Calculated properties

With rev-vdW-DF2, we obtain for H-precovered Ir(211) (5.5 H per nm²) with adsorbed IrF (periodic surface cell of 1.09 square nanometres) a shortest bond from adsorbate Ir to surface Ir of 2.55 Å and a Ir-F bond length within the adsorbate of 1.89 Å.